According to HSE06, Ni2P2Y (space group P-3m1) (on the lattice of ScNi2P2) has an average DOS within approximately ±0.2 eV of the Fermi level of 0.438 states/eV per atom. According to DD-r2SCANH, Mg2O10Ti3Zr (space group Cm) has a calculated energy gap of 5.6 eV.